ordered Sc₀.₅In₀.₅N (space group Cmmm, orthorhombic), 1/1 SL
functional: r2SCAN meta-GGA
remark: doubtful
hole mass (harmonic mean over directions): 1.854 m_e

B₂AsP (space group P4̄m2, tetragonal), 2/2 SL
functional: MGGAC
hole mass (harmonic mean over directions): 0.268 m_e
median energy of the optical transitions: 6.757 eV

ordered GeSe₀.₅Te₀.₅ (space group Pm, monoclinic)
functional: mTASK
hole mass (harmonic mean over directions): 0.290 m_e

BaMgBiH (space group P4/nmm, tetragonal)
functional: DFT (PBEsol)
hole mass (harmonic mean over directions): 0.223 m_e

yttrium tantalate (space group Cmc2₁, orthorhombic)
functional: DFT (PBEsol)
hole mass (harmonic mean over directions): 2.096 m_e

ZrSnSe₄ (space group I4̄, tetragonal)
functional: GLLB-SC
remark: doubtful
hole mass (harmonic mean over directions): 0.756 m_e

RbScSeS (space group Pm, monoclinic), 1/1 SL
functional: r2SCAN meta-GGA
remark: doubtful
hole mass (harmonic mean over directions): 0.514 m_e

MgSiAsP (space group I2₁2₁2₁, orthorhombic), 1/1 SL
functional: SCAN+rVV10
hole mass (harmonic mean over directions): 0.317 m_e

CsRbCaMgSb₂ (space group Pmm2, orthorhombic), 1/1 SL
functional: revTPSS
remark: doubtful
hole mass (harmonic mean over directions): 0.819 m_e

PbTlSeBr (space group R3m, rhombohedral)
functional: DFT-LDA
hole mass (harmonic mean over directions): 0.398 m_e

Ga₄Se₄TeS (space group Pmm2, orthorhombic), 2/2 SL
functional: AM05
hole mass (harmonic mean over directions): 0.541 m_e

InCl (space group Fm-3m)
functional: HSE06 hybrid DFT
hole mass (harmonic mean over directions): 0.365 m_e

Ca₂LaScCu₂Se₆ (space group P1̄, triclinic), 2/2 SL
functional: SG4
remark: doubtful
hole mass (harmonic mean over directions): 0.799 m_e

SnPbSb2O4Cl2 (space group Amm2)
functional: DFT (PBEsol)
hole mass (harmonic mean over directions): 1.039 m_e

Ba2AlGaSn2H2 (space group P3m1), 2 + 2 superlattice
functional: r2SCAN meta-GGA
hole mass (harmonic mean over directions): 0.135 m_e

InAlSe₃ (space group R3m, rhombohedral)
functional: r2SCAN+D3(BJ)
hole mass (harmonic mean over directions): 0.813 m_e

IrSnS (space group P2₁/c, monoclinic)
functional: r2SCAN meta-GGA
hole mass (harmonic mean over directions): 0.395 m_e

AgScS2 (space group I-42d)
functional: rSCAN
remark: doubtful
hole mass (harmonic mean over directions): 1.423 m_e

RbScS2 (space group R3m)
functional: DFT (PBEsol)
remark: doubtful
hole mass (harmonic mean over directions): 0.536 m_e

ordered AlSe₀.₅S₀.₅ (space group Cmme, orthorhombic), 2/2 SL
functional: r2SCAN meta-GGA
hole mass (harmonic mean over directions): 0.258 m_e

RbCuC₂ (space group P4₂/mmc, tetragonal)
functional: mBJ
remark: doubtful
hole mass (harmonic mean over directions): 1.325 m_e

magnesium metastannate (space group Cmcm, orthorhombic)
functional: HSE06 hybrid DFT
remark: doubtful
hole mass (harmonic mean over directions): 1.947 m_e

BeMg₂SSe₂ (space group Imm2, orthorhombic)
functional: r2SCAN meta-GGA
remark: doubtful
hole mass (harmonic mean over directions): 0.589 m_e

BaMgO₄ (space group C2, monoclinic)
functional: TASK
remark: doubtful
hole mass (harmonic mean over directions): 2.467 m_e